Simulation summary

trigonal Y2ScP3 (P-3m1, trigonal)
functional: DFT (r2SCAN)
abs. cross section per particle volume (small sphere in water, 400–700 nm): 12 μm²/μm³
abs. cross section per particle volume (small sphere in water, 700–1350 nm): 4.1 μm²/μm³

trigonal Nb10Si7 (P-31m, trigonal)
functional: DFT (r2SCAN)
abs. cross section per particle volume (small sphere in water, 400–700 nm): 13 μm²/μm³
abs. cross section per particle volume (small sphere in water, 700–1350 nm): 4.4 μm²/μm³

monoclinic PdAg2Au8 (C2/m, monoclinic)
functional: DFT (r2SCAN)
abs. cross section per particle volume (small sphere in water, 400–700 nm): 29 μm²/μm³
abs. cross section per particle volume (small sphere in water, 700–1350 nm): 3.2 μm²/μm³

orthorhombic HfZr2IrAg2Al3 (Amm2, orthorhombic)
functional: DFT (r2SCAN)
abs. cross section per particle volume (small sphere in water, 400–700 nm): 16 μm²/μm³
abs. cross section per particle volume (small sphere in water, 700–1350 nm): 5.4 μm²/μm³

tetragonal Sc2Zn2Ga (P4/mbm, tetragonal)
functional: DFT (r2SCAN)
abs. cross section per particle volume (small sphere in water, 400–700 nm): 18 μm²/μm³
abs. cross section per particle volume (small sphere in water, 700–1350 nm): 5.4 μm²/μm³

hexagonal CaCo3B2 (P6/mmm, hexagonal)
functional: DFT (r2SCAN)
abs. cross section per particle volume (small sphere in water, 400–700 nm): 17 μm²/μm³
abs. cross section per particle volume (small sphere in water, 700–1350 nm): 6.7 μm²/μm³

monoclinic Ca4RhPt (C2/c, monoclinic)
functional: DFT (r2SCAN)
abs. cross section per particle volume (small sphere in water, 400–700 nm): 30 μm²/μm³
abs. cross section per particle volume (small sphere in water, 700–1350 nm): 6.9 μm²/μm³

tetragonal VCrRh (P4/nmm, tetragonal)
functional: DFT (r2SCAN)
abs. cross section per particle volume (small sphere in water, 400–700 nm): 7.9 μm²/μm³
abs. cross section per particle volume (small sphere in water, 700–1350 nm): 3.1 μm²/μm³

Y6BiP2S3 (C2/m)
functional: DFT (r2SCAN)
abs. cross section per particle volume (small sphere in water, 400–700 nm): 13 μm²/μm³
abs. cross section per particle volume (small sphere in water, 700–1350 nm): 21 μm²/μm³

hexagonal BaYZn4 (P6/mmm, hexagonal)
functional: DFT (r2SCAN)
abs. cross section per particle volume (small sphere in water, 400–700 nm): 22 μm²/μm³
abs. cross section per particle volume (small sphere in water, 700–1350 nm): 5.8 μm²/μm³

LaCu2SbAs (P4/nmm)
functional: DFT (r2SCAN)
abs. cross section per particle volume (small sphere in water, 400–700 nm): 13 μm²/μm³
abs. cross section per particle volume (small sphere in water, 700–1350 nm): 6.2 μm²/μm³

tetragonal ScZrCu (I4mm, tetragonal)
functional: DFT (r2SCAN)
abs. cross section per particle volume (small sphere in water, 400–700 nm): 19 μm²/μm³
abs. cross section per particle volume (small sphere in water, 700–1350 nm): 5.2 μm²/μm³

Pd5Te7 (C2/m)
functional: DFT (r2SCAN)
abs. cross section per particle volume (small sphere in water, 400–700 nm): 22 μm²/μm³
abs. cross section per particle volume (small sphere in water, 700–1350 nm): 3.5 μm²/μm³

orthorhombic Ba7Ge3N2 (Cmmm, orthorhombic)
functional: DFT (r2SCAN)
abs. cross section per particle volume (small sphere in water, 400–700 nm): 15 μm²/μm³
abs. cross section per particle volume (small sphere in water, 700–1350 nm): 4.0 μm²/μm³

CaLa3Si8 (P-4m2)
functional: DFT (r2SCAN)
abs. cross section per particle volume (small sphere in water, 400–700 nm): 17 μm²/μm³
abs. cross section per particle volume (small sphere in water, 700–1350 nm): 5.7 μm²/μm³

cubic ScTiCo4 (F-43m, cubic)
functional: DFT (r2SCAN)
abs. cross section per particle volume (small sphere in water, 400–700 nm): 12 μm²/μm³
abs. cross section per particle volume (small sphere in water, 700–1350 nm): 3.6 μm²/μm³